Calculated properties

LaS on SiGe(001)
functional: r²SCAN with HSE06 band edges
remark: this method failed its lab check
electron Schottky barrier: 0.61 eV
hole Schottky barrier: 0.43 eV

Zr2Rh on AlN(0001)
functional: r²SCAN with HSE06 band edges
remark: this method failed its lab check
electron Schottky barrier: 2.86 eV
hole Schottky barrier: 2.74 eV

film of HfMo2(111) on BaSi2O5(100)
functional: r²SCAN+rVV10 with HSE06 band edges
remark: this method failed a lab check: a barrier's change between two metals on one substrate
electron Schottky barrier: 1.13 eV
hole Schottky barrier: 5.55 eV

film of Fe3Si(111) on InSe(0001) (P6_3/mmc)
functional: r²SCAN+rVV10 with HSE06 band edges
remark: this method failed a lab check: a barrier's change between two metals on one substrate
electron Schottky barrier: 0.96 eV
hole Schottky barrier: 0.16 eV

Pb-terminated PbTiO3(100) with a Rh(111) overlayer
functional: r²SCAN+rVV10 with HSE06 band edges
electron Schottky barrier: 1.52 eV

Zr2Pd/AlGaAs2(110)
functional: r²SCAN with HSE06 band edges
remark: this method failed its lab check
electron Schottky barrier: 0.59 eV
hole Schottky barrier: 1.15 eV

Ti-terminated PbTiO3(100) with a Pt(111) overlayer
functional: r²SCAN+rVV10 with HSE06 band edges
electron Schottky barrier: 1.52 eV

film of HoTe(100) on Ga2Te5(121)
functional: r²SCAN+rVV10 with HSE06 band edges
remark: this method failed a lab check: a barrier's change between two metals on one substrate; 4f levels left out
electron Schottky barrier: 0.51 eV
hole Schottky barrier: 0.99 eV